Simulation summary

α-cristobalite SiO2(101) with 4.9 single silanols per nm², Hf atom (in Cl2H3HfN2; bonded to 2 N and 2 Cl, and to 2 O of the surface) of the adsorbed product of the step O-HfCl3* + N2H4 → O-HfCl2(NHNH2)* + HCl (earlier: HfCl4 binds at O-H and loses Cl as HCl), coverage 0.61 per nm² | r2SCAN+rVV10 (remark: the product may have lower forms) | shortest bond length Hf-N: 2.07 Å | longest bond length Hf-N: 2.28 Å | shortest bond length Hf-Cl: 2.35 Å | longest bond length Hf-Cl: 2.42 Å | shortest bond length Hf-O (to the surface): 1.95 Å | longest bond length Hf-O (to the surface): 2.39 Å